| crystal | symmetry | case | theory | remark | result |
|---|---|---|---|---|---|
| monoclinic V₂IrTe₆ (vanadium iridium telluride) | C2/m, No. 12 | (010) surface, film 7.9 angstroms in thickness | r2SCAN | - | electronic DOS in a window of about ±0.2 eV centered on the Fermi energy 0.482 states/eV per atom; spin polarization near the Fermi level 55.10 %; highest spin magnetic moment among all atomic sites 2.102 Bohr magnetons |
| YIrGe | Pnma | (010) surface, 4.3 Å film | rev-vdW-DF2 | - | electronic DOS in a window of about ±0.2 eV centered on the Fermi energy 0.798 states/eV per atom |
| (001) orthorhombic intermetallic Ti₅VRh₆ surface | Immm, No. 71 | film 18.1 angstroms in thickness | r2SCAN+D3(BJ) | - | electronic DOS in a window of about ±0.2 eV centered on the Fermi energy 0.722 states/eV per atom |
| (111) β-cobalt surface | - | film 10.0 angstroms in thickness | PBEsol | - | electronic DOS in a window of about ±0.2 eV centered on the Fermi energy 1.143 states/eV per atom; spin polarization near the Fermi level -74.02 %; highest spin magnetic moment among all atomic sites 1.686 Bohr magnetons; atomic orbital magnetic moment (most magnetic element) 0.072 Bohr magnetons |
| Nb4Ru | C2/m | (100) surface, 12.9 Å film | HSE06 | - | electronic DOS in a window of about ±0.2 eV centered on the Fermi energy 0.725 states/eV per atom |
| Pd2Ga2Al | P-3m1 | (10-10) surface, 11.0 Å film | r2SCAN | - | electronic DOS in a window of about ±0.2 eV centered on the Fermi energy 0.370 states/eV per atom |
| tetragonal intermetallic Ca₃Mg₄ | I4/mmm, No. 139 | - | TASK | doubtful | electronic DOS in a window of about ±0.2 eV centered on the Fermi energy 0.392 states/eV per atom |
| intermetallic Ti₂Pd | - | (101) thin film, thickness ~12 Å, Mg replacing the outermost Ti atoms | HISS | - | electronic DOS in a window of about ±0.2 eV centered on the Fermi energy 0.584 states/eV per atom |
| intermetallic HfCu₂In | - | (110) thin film, thickness t ≈ 9 Å | rev-vdW-DF2 | - | electronic DOS in a window of about ±0.2 eV centered on the Fermi energy 0.471 states/eV per atom |
| (100) tetragonal intermetallic LaNiRhSn₂ surface | P4/nmm, No. 129 | film 6.6 angstroms in thickness | HSE06 | - | electronic DOS in a window of about ±0.2 eV centered on the Fermi energy 0.653 states/eV per atom |
| (110) cubic intermetallic YPtPdIn surface | F-43m, No. 216 | film 11.8 angstroms in thickness | PBEsol | - | electronic DOS in a window of about ±0.2 eV centered on the Fermi energy 0.541 states/eV per atom |
| (110) monoclinic intermetallic ScPdIn₂ surface | C2/m, No. 12 | film 4.5 angstroms in thickness | HSE06 | doubtful | electronic DOS in a window of about ±0.2 eV centered on the Fermi energy 0.575 states/eV per atom |
| hexagonal CaNiSi₂ (calcium nickel silicide) | P6₃/mmc, No. 194 | (11-20) surface, film 7.7 angstroms in thickness | r2SCAN+rVV10 | - | electronic DOS in a window of about ±0.2 eV centered on the Fermi energy 0.390 states/eV per atom |
| Ti2WMoC4 | R3m | (11-20) surface, 4.6 Å film | HSE06 | - | electronic DOS in a window of about ±0.2 eV centered on the Fermi energy 0.291 states/eV per atom |
| tetragonal intermetallic Ti₃WNi₂ | P4/mmm, No. 123 | - | LDA | - | electronic DOS in a window of about ±0.2 eV centered on the Fermi energy 1.184 states/eV per atom |
| orthorhombic intermetallic La₃Bi₇ | Cmmm, No. 65 | - | PBEsol | - | electronic DOS in a window of about ±0.2 eV centered on the Fermi energy 0.532 states/eV per atom |